DFT results

[HISS] regular bond between Si and O near the interface of HfO2/SiO2 on Si0.75Ge0.25(001) under strain to Si, 0.5 Å into the amorphous SiO2 from interface 1, the upper (001) face of Si0.75Ge0.25 against SiO2, total charge 0, reaction: Si-O + HCl → Si-Cl + H-O (remark: one path at one site in one model; an end point may not be fully relaxed; not checked against measurements): initial-state energy on the reaction path, measured from the bare neutral site and isolated HCl = 0.72 eV, energy at the top of the minimum-energy path relative to the unreacted neutral site and isolated HCl = 1.45 eV, energy of the reaction-path end point relative to the neutral site and HCl at infinite separation = 0.63 eV